crystal & space group & method & E_f [eV/atom] \\
\hline
LiTiRhSn & F-43m & PET-OMAD-S (machine-learned potential) & -0.68 \\